Computed values

The reaction Hf(OtBu)4 → Hf(OtBu)3* + OtBu* (Hf(OtBu)4 = tetrakis(tert-butoxo)hafnium) at a full inhibitor layer of butanethiol (bound by BuSH → C4H9S* + ½ H2; 6.1 per nm²), less one molecule per cell, on bare W(110) (1.48 nm² cell, gas at 10 Pa) was studied in transition-state theory on rev-vdW-DF2//r²SCAN+rVV10 (remark: not checked against measurements; a surface atom is drawn up, over an unknown barrier; from a constrained structure, not a true saddle; the reference layer relaxed to a lower form; with estimated vibrations), where its log10 of the rate constant of the reaction from the adsorbed state in s⁻¹ (250 °C) equals -55.7. The reaction [C2H5S2]* + HfCl4 → Cl* + [C2H5S2]HfCl3 at a full inhibitor layer of 1,2-ethanedithiol (bound by ethanedithiol + OH* → C2H5S2* + H2O; 3.3 per nm²) on non-crystalline HfO$_{2}$ with 6.7 surface OH groups per square nanometer (10 Pa gas pressure, 1.19 nm² cell) was studied in transition-state theory on r²SCAN+rVV10 (remark: not checked against measurements; an unconfirmed saddle; one patch of a glass that a learned potential made; the separated products may be too high; with estimated vibrations), where its log10 of the net rate per site in s⁻¹, ignoring competing reactions (150 °C) equals 4.1, its log10 of the net rate per site in s⁻¹, ignoring competing reactions (250 °C) equals 3.9 and its log10 of the net rate per site in s⁻¹, ignoring competing reactions (350 °C) equals 3.3. Within transition-state theory on optB88-vdW//r²SCAN+rVV10, the reaction [CH3O3S]* + Mo(CO)6 → [CH3O3S]Mo(CO)5* + CO at a full inhibitor layer of methanesulfonic acid (bound by MeSO3H → CH3SO3* + ½ H2; 5.6 per nm²), less one molecule per cell, on bare (100) face of TiN (10 Pa gas pressure, 1.78 nm² cell) (remark: not checked against measurements; with estimated vibrations) is found to have a log10 of the net rate per site in s⁻¹, ignoring competing reactions (150 °C) of -7.2, a log10 of the net rate per site in s⁻¹, ignoring competing reactions (250 °C) of -6.2 and a log10 of the net rate per site in s⁻¹, ignoring competing reactions (350 °C) of -5.5. The reaction [C7H17NO2Si]H* + Ru(EtCp)2 → [C7H17NO2Si]Ru(EtCp)* + EtCpH (Ru(EtCp)2 = bis(ethylcyclopentadienyl)ruthenium) at a full inhibitor layer of (3-aminopropyl)triethoxysilane (bound by APTES + H* → SiC7H18NO2* + C2H6O; 1.4 per nm²) on amorphous SiO2 with 4.1 OH per nm² (1.45 nm² cell, gas at 10 Pa) was studied in transition-state theory on ωB97M-V//r²SCAN+rVV10 (remark: not checked against measurements; an unconfirmed saddle; one patch of a glass that a learned potential made; the slab has a lower form; with estimated vibrations), where its Arrhenius activation energy of the reaction from the adsorbed state (250 °C) equals 3.14 eV, its log10 of the reverse rate constant in s⁻¹ (250 °C) equals 9.0 and its log10 of the reaction probability per collision (250 °C) equals -29.0.